Simulation summary

When a neutral Ni-on-Pt antisite (next to 12 Pt) in Pt3Ni (P-6m2) (36-atom cell) is calculated with HISS, the density of electronic states g(E) within roughly 0.4 eV on either side of the Fermi level is 0.416 states/eV per atom, the spin polarisation in the vicinity of the Fermi level is -15.10 %, the net spin magnetisation per cell is 20.13 μB and the largest atomic spin magnetic moment is 1.430 μB.
When Ti4Ge2AlPb (P2/m) is calculated with LDA+SOC, the density of electronic states g(E) within roughly 0.4 eV on either side of the Fermi level is 0.611 states/eV per atom.
We ran r2SCAN+rVV10 on a Sc_Fe^0 center in Sc2FeAu intermetallic (P4/mmm) (32 atoms per supercell) and found that its density of electronic states g(E) within roughly 0.4 eV on either side of the Fermi level is 0.562 states/eV per atom.
We ran r2SCAN+D3(BJ)-ATM on Pt3Ag5 intermetallic (P4/mmm) (remark: doubtful) and found that its density of electronic states g(E) within roughly 0.4 eV on either side of the Fermi level is 0.694 states/eV per atom.
We ran OFR2 on the strontium aluminum tin oxide Sr3Al2SnO9 (P-3m1) (remark: doubtful: the average over energy may be far from the value at the Fermi level itself, and can even change the other way) and found that its density of electronic states g(E) within roughly 0.4 eV on either side of the Fermi level is 0.581 states/eV per atom.
When P substituting for C in HfZrCN (I-4m2) (1 in 8) is calculated with DFT (PBEsol), the density of electronic states g(E) within roughly 0.4 eV on either side of the Fermi level is 0.254 states/eV per atom.
When Au6In intermetallic (R-3) is calculated with DFT (r2SCAN), the density of electronic states g(E) within roughly 0.4 eV on either side of the Fermi level is 0.292 states/eV per atom.
When La4AsPTe2 (Pmm2) is calculated with LDA+SOC, the density of electronic states g(E) within roughly 0.4 eV on either side of the Fermi level is 0.449 states/eV per atom.
We ran optB88-vdW on a Cs_Ba center in barium tin germanide BaSn2Ge2 (I4/mmm) (1 out of 5) and found that its density of electronic states g(E) within roughly 0.4 eV on either side of the Fermi level is 0.385 states/eV per atom.
When Ca3Mg2Ag intermetallic (C2/m) is calculated with HSE12, the density of electronic states g(E) within roughly 0.4 eV on either side of the Fermi level is 0.607 states/eV per atom.
We ran DFT (r2SCAN) on the gold tin telluride AuSn3Te4 (R3m) and found that its density of electronic states g(E) within roughly 0.4 eV on either side of the Fermi level is 0.361 states/eV per atom.
We ran MS-B86bl on PtAg2 intermetallic (P2/m) and found that its density of electronic states g(E) within roughly 0.4 eV on either side of the Fermi level is 0.415 states/eV per atom.
We ran rVV10 on Ta2CSe2 (C2/m) and found that its density of electronic states g(E) within roughly 0.4 eV on either side of the Fermi level is 0.228 states/eV per atom.
We ran DFT (r2SCAN) on Zr5CN4 (Immm) and found that its density of electronic states g(E) within roughly 0.4 eV on either side of the Fermi level is 0.299 states/eV per atom.
When an As_Al^0 center (site 4 of 4) in Al4N2PAs (R3m) (32 atoms per supercell) is calculated with DFT (r2SCAN), the density of electronic states g(E) within roughly 0.4 eV on either side of the Fermi level is 0.102 states/eV per atom.
When Ni3In7 intermetallic (Im-3m) is calculated with SG4, the density of electronic states g(E) within roughly 0.4 eV on either side of the Fermi level is 0.296 states/eV per atom.